Calculated properties

| crystal | case | functional | remark | result |
|---|---|---|---|---|
| an adlayer of NO on Rh(211) | 1.07 nm² cell | rev-vdW-DF2 | - | mean adsorption energy per adsorbate (negative if bound) (13.1 per nm²) -2.27 eV; mean adsorption energy per adsorbate (negative if bound) (14.1 per nm²) -2.16 eV; mean adsorption energy per adsorbate (negative if bound) (16.9 per nm²) -1.76 eV |
| an adlayer of iPr-dad on Si-terminated NiSi2(111) | 1.54 nm² cell, iPr-dad: 1,4-diisopropyl-1,4-diazabutadiene | optB88-vdW//rev-vdW-DF2 | not checked against measurements | mean adsorption energy per adsorbate (negative if bound) (0.7 per nm²) -2.84 eV; mean adsorption energy per adsorbate (negative if bound) (1.3 per nm²) -2.95 eV; mean adsorption energy per adsorbate (negative if bound) (2.0 per nm²) -2.24 eV |
| adlayer of dmbd on Ru(10-11) | 0.93 nm² cell, dmbd: 2,3-dimethylbutadiene | rev-vdW-DF2 | not checked against measurements | mean adsorption energy per adsorbate (negative if bound) (1.1 per nm²) -2.74 eV; mean adsorption energy per adsorbate (negative if bound) (2.2 per nm²) -2.58 eV; mean adsorption energy per adsorbate (negative if bound) (3.2 per nm²) -2.00 eV |
| ethylbenzene-covered Mo(110) | 1.12 nm² cell, PhEt: ethylbenzene | optB88-vdW//rev-vdW-DF2 | not checked against measurements; a forced packing, past saturation | mean adsorption energy per adsorbate (negative if bound) (3.6 per nm²) -0.96 eV |
| C6H6(ads) on tetragonal MoSi2(112), Si termination | cell cross-section 1.24 nm^2 | rev-vdW-DF2 | not checked against measurements; the surface itself rearranges; a forced packing, past saturation | mean adsorption energy per adsorbate (negative if bound) (3.2 per nm²) 0.83 eV |
| AlF on NiAl(110) with mixed Al/Ni termination | cell cross-section 0.94 nm^2 | r2SCAN+rVV10//rev-vdW-DF2 | not checked against measurements | mean adsorption energy per adsorbate (negative if bound) (1.1 per nm²) -2.72 eV; mean adsorption energy per adsorbate (negative if bound) (8.5 per nm²) -3.00 eV; mean adsorption energy per adsorbate (negative if bound) (9.6 per nm²) -2.99 eV; mean adsorption energy per adsorbate (negative if bound) (10.7 per nm²) -2.96 eV |
| an adlayer of NO on Si-terminated PtSi(011) (axes b < a < c) | 1.58 nm² cell | rev-vdW-DF2 | not checked against measurements | mean adsorption energy per adsorbate (negative if bound) (0.6 per nm²) -1.42 eV; mean adsorption energy per adsorbate (negative if bound) (2.5 per nm²) -1.45 eV; mean adsorption energy per adsorbate (negative if bound) (3.8 per nm²) -1.43 eV; mean adsorption energy per adsorbate (negative if bound) (5.1 per nm²) -1.44 eV |
| CH3 on TiN(100) with mixed N/Ti termination | cell cross-section 1.07 nm^2 | optB88-vdW//rev-vdW-DF2 | not checked against measurements; the surface itself rearranges; a forced packing, past saturation | mean adsorption energy per adsorbate (negative if bound) (11.2 per nm²) -1.19 eV; mean adsorption energy per adsorbate (negative if bound) (12.1 per nm²) -0.62 eV |
| adlayer of tmeda on Si-terminated CoSi2(111) | 1.49 nm² cell, tmeda: tetramethylethylenediamine | RPBE//rev-vdW-DF2 | not checked against measurements | mean adsorption energy per adsorbate (negative if bound) (0.7 per nm²) -0.04 eV; mean adsorption energy per adsorbate (negative if bound) (1.3 per nm²) 0.20 eV; mean adsorption energy per adsorbate (negative if bound) (2.7 per nm²) 0.12 eV |
| adsorbed layer of PF3 on Si-terminated Mo5Si3(110) | cell cross-section 1.01 nm^2 | r2SCAN+rVV10//rev-vdW-DF2 | not checked against measurements | mean adsorption energy per adsorbate (negative if bound) (1.0 per nm²) -1.50 eV; mean adsorption energy per adsorbate (negative if bound) (2.0 per nm²) -1.51 eV; mean adsorption energy per adsorbate (negative if bound) (3.0 per nm²) -1.52 eV; mean adsorption energy per adsorbate (negative if bound) (4.0 per nm²) -1.23 eV |
| NO-covered W(110) | cell cross-section 1.14 nm^2 | r2SCAN+rVV10//rev-vdW-DF2 | a forced packing, past saturation | mean adsorption energy per adsorbate (negative if bound) (18.4 per nm²) -1.89 eV |
| CH3 on CoAl(110) with mixed Al/Co termination | cell cross-section 0.91 nm^2 | r2SCAN+rVV10//rev-vdW-DF2 | not checked against measurements; a forced packing, past saturation; the slab's lower magnetic state isn't used | mean adsorption energy per adsorbate (negative if bound) (13.2 per nm²) -0.98 eV |
| an adlayer of PF3 on Ni-terminated δ-Ni2Si(100) (axes b < a < c) | 1.05 nm² cell | optB88-vdW//rev-vdW-DF2 | not checked against measurements | mean adsorption energy per adsorbate (negative if bound) (1.0 per nm²) -1.63 eV; mean adsorption energy per adsorbate (negative if bound) (1.9 per nm²) -1.63 eV; mean adsorption energy per adsorbate (negative if bound) (2.9 per nm²) -1.63 eV; mean adsorption energy per adsorbate (negative if bound) (3.8 per nm²) -1.60 eV; mean adsorption energy per adsorbate (negative if bound) (4.8 per nm²) -1.48 eV; mean adsorption energy per adsorbate (negative if bound) (5.7 per nm²) -1.34 eV |
| adsorbed layer of NO on Al-terminated Al3Ta(110) | cell cross-section 1.4 nm^2 | r2SCAN+rVV10//rev-vdW-DF2 | not checked against measurements; at best metastable in rev-vdW-DF2 | mean adsorption energy per adsorbate (negative if bound) (2.9 per nm²) -2.56 eV |
| adsorbed layer of C6H6 on Al-terminated Al3Ti(110) | cell cross-section 1.87 nm^2 | RPBE//rev-vdW-DF2 | not checked against measurements; at best metastable in rev-vdW-DF2; a forced packing, past saturation; lies above a mixture of thinner and denser layers in rev-vdW-DF2 | mean adsorption energy per adsorbate (negative if bound) (3.7 per nm²) 2.02 eV |
| NO-covered Sc/Si-terminated ScSi(010) (c < a < b setting) | cell cross-section 1.16 nm^2 | optB88-vdW//rev-vdW-DF2 | not checked against measurements; the surface itself rearranges; at best metastable in rev-vdW-DF2; the program warned about an electronic state | mean adsorption energy per adsorbate (negative if bound) (6.9 per nm²) -3.59 eV |